Simulation summary

## CoMnO5B (P21/c, No. 14)
r2SCAN+U results
density: 4.88 g/cm³
energy relative to competing phases: 73 meV per atom